crystal; space group; functional; static dielectric constant
LiAgGa2Te4; I-4; DFT (r2SCAN); 10.4